First-principles data

low-density amorphous InGaZnO$_{4}$ (5.24 g/cm³), O atom (neighbours Zn at 1.95 Å (which has 4 O), In at 2.08 Å (5 O), In at 2.13 Å (5 O)), melt-quench model no. 8, without defects, 1 eV smearing, energy calibration from the experimental ZnO peak position / r2SCAN with a full core hole (remark: such values missed their lab check; a learned potential made the glass) / onset of the O K-edge absorption (where the cross-section reaches 0.25 Mb): 531.39 eV / centroid of the O K-edge absorption (over 528 to 548 eV): 538.27 eV / peak energy of the O K-edge absorption (1st of 3 peaks): 533.7 eV / peak energy of the O K-edge absorption (2nd of 3 peaks): 536.4 eV / peak energy of the O K-edge absorption (3rd of 3 peaks): 543.8 eV